diffusion of In along the coincidence interface between Rh(111) and Ti-terminated TiN(111), 16:13 lattice match, 13.9° rotation, strains of -0.4% and -0.4% in TiN by PBEsol (remark: the same calculation in r2SCAN missed its lab check; an idealized interface) -> substitutional In energy relative to the most stable In site there 0.00 eV